DFT results

In experiments on ZrTiO4 (orthorhombic, Pbcn), the density is 5.15 g/cm³ (theoretical density from unit cell).
Task: estimate the r2SCAN result for ZrTiO4 in C2/c.
Answer: ρ_calc 5.29 g/cm^3, ΔE vs. competing phases -3 meV/atom and cohesion energy 7.16 eV per atom

Task: estimate the r2SCAN result for Ac₂AlP₃ in Pnma.
Answer: formation energy per atom -1.4 eV per atom

Task: estimate the r2SCAN result for Ag₇BiCu₈Al₁₆S₃₂ in Cmm2.
Answer: formation energy per atom -0.9 eV per atom

Q: What does r2SCAN for the defects, against the other code's G0W0 band edges give for Hg₃Ga₂S₆ in P2₁?
A: The p-type limit of E_F − E_V(G0W0) is 1.43 eV and the n-type pinning energy below the G0W0 conduction band minimum is -0.08 eV.

Task: estimate the r2SCAN result for the (111) surface of Zr2AlSi in Amm2.
Answer: surface energy γ 1.8 J/m2

Task: estimate the r2SCAN result for the (010) surface of Ba2In2O5 in Ima2.
Answer: valence band maximum below the vacuum level 5.4 eV

Task: estimate the r2SCAN result for MgHfW3O12 in P213.
Answer: rigidity modulus 23 GPa and elastic modulus 58 GPa

Task: estimate the r2SCAN result for CaLaScHfO₆(112̄) in P2₁.
Answer: surface energy γ 1.4 J/m2

Q: What does r2SCAN give for the (101) surface of Ni8Al2Si in P4/mmm?
A: The work function Φ is 4.4 eV.

Task: estimate the DD-r2SCANH with spin-orbit coupling result for RuTeS in P213.
Answer: DD-r2SCANH minimum direct gap minus fundamental gap 0.36 eV

Q: What does r2SCAN give for L10 PtZn(101) (slab: large)?
A: The r2SCAN-calculated hydrogen adsorption energy ΔE_H is -0.47 eV, the r2SCAN-calculated sulfur adsorption energy ΔE_S is -1.25 eV and the r²SCAN adsorption energy difference ΔE_H* − ΔE_S* is 0.77 eV.

Task: estimate the r2SCAN result for MgTiPt2 in Pmmn.
Answer: volume 15 Å^3/atom

Task: estimate the r2SCAN result for V₂Ru(213) in I4/mmm.
Answer: surface energy γ 3.2 J/m2

Q: What does r2SCAN give for LaAl₃ (lanthanum trialuminide) in Cmcm?
A: The net magnetization is 0.0 μ_B/atom.

Task: estimate the r2SCAN result for Pt₂Ag₂Hg₃ in I4/mmm.
Answer: net magnetization 0.0 μ_B/atom

Q: What does r2SCAN give for Sc₂Zr₃N₆ in C2/m?
A: The rigidity modulus is 131 GPa and the elastic modulus is 320 GPa.

Task: estimate the a learned potential, on a structure that the potential relaxed and DFT didn't result for Ca₁₅LuYSi₇O₃₂ in Pm.
Answer: mean atomic volume of the structure optimised with a machine-learned potential and not with DFT 13.87 Å^3/atom, MLFF formation energy E_form of the MLFF-optimised structure without DFT re-optimisation -3.450 eV per atom and MLP-predicted formation energy with respect to competing phases for a structure relaxed by the MLP only, without DFT 46 meV/atom

Task: estimate the r2SCAN result for SrZr₂N₃(011̄3) in P3̄m1.
Answer: surface energy γ 1.2 J/m2

Q: What does r2SCAN give for Y17Zr2N21 in C2/m (remark: with most of the surface rearranged)?
A: The elongation of the Wulff polyhedron is 1.04, the particle flatness (Wulff model) is 1.08, the surface energy weighted by Wulff facet area fractions is 1.07 J/m2, the E_form (5 nm NP) is -1.665 eV per atom and the degree of sphericity of the equilibrium crystal habit is 0.81.

Q: What does HSE06+D3 give for chalcopyrite MgSnAs₂ in I4̄2d?
A: The calculated min. direct gap is 1.47 eV, the ρ_calc is 4.60 g/cm^3 and the ΔE vs. competing phases is 19 meV/atom.

Q: What does r2SCAN+rVV10 give for KAlTeSe in C2/c?
A: The volume is 32 Å^3/atom.

Q: What does r2SCAN give for SnWO₄ (stannous tungstate) in P2₁/c?
A: The ε(0) is 30.

Q: What does r2SCAN+rVV10, against HSE06's band edges give for a hydrogen interstitial defect (Hᵢ) in WAsPSe₂ in P3m1?
A: The defect donor level below the conduction band edge is 0.71 eV, the acceptor charge transition level referenced to the VBM is 0.61 eV, the energy separation between the deepest defect level and the nearest band edge is 0.61 eV and the E_f(H_i⁺, E_F = E_VBM) is 1.11 eV.

Task: estimate the HSE06+D3 result for LiCu2SbS4 in I-42m.
Answer: calculated min. direct gap 1.54 eV, bandgap calculated with spin–orbit coupling (SOC) 1.53 eV, ρ_calc 4.14 g/cm^3 and ΔE vs. competing phases 2 meV/atom

Task: estimate the HSEsol result for NbReO₆ in R3m.
Answer: volume 14 Å^3/atom

In experiments on OsAs2 (Pnnm), the density is 11.19 g/cm³ (marcasite, from X-ray cell).
Q: What does r2SCAN+rVV10 give for omeiite (OsAs2) in Pnnm?
A: The ρ_calc is 11.13 g/cm^3, the ΔE vs. competing phases is -188 meV/atom and the cohesion energy is 5.20 eV per atom.

Q: What does r2SCAN give for Mg₃ZnO₄(110) in Pm3̄m?
A: The surface energy γ is 1.6 J/m2.

Task: estimate the HSE06 result for NH₄GeCl₃ in Pna2₁.
Answer: calculated min. direct gap 3.90 eV

Q: What does r2SCAN+rVV10 give for Ca₂SnTe₃ in Immm?
A: The volume is 32 Å^3/atom.

Task: estimate the r2SCAN result for Ag4Cd2Al3 in Amm2.
Answer: net magnetization 0.0 μ_B/atom

Q: What does HSE06 give for K2PdS in Cmcm?
A: The calculated min. direct gap is 1.33 eV, the bandgap calculated with spin–orbit coupling (SOC) is 1.32 eV, the ρ_calc is 3.54 g/cm^3 and the ΔE vs. competing phases is -12 meV/atom.

Q: What does r2SCAN give for NbAl₁₂ in R3̄?
A: The bulk modulus is 100 GPa.